With DFT-r2SCAN, we obtain for NbCu2 (space group P6/mmm) an energy of the highest-frequency phonon mode of 37 meV. Calculations on Mn3GeC (space group I4/mcm) with DFT-r2SCAN yield a max. phonon frequency of 679 cm⁻¹, an average phonon frequency of 283 cm⁻¹, a Debye temp. (from avg. phonon frequency) of 544 K, a largest phonon DOS gap of 79 cm⁻¹, a zero-point energy (ZPE) of 52.7 meV/atom and a gravimetric heat capacity at constant volume (298 K) of 0.419 J/g·K.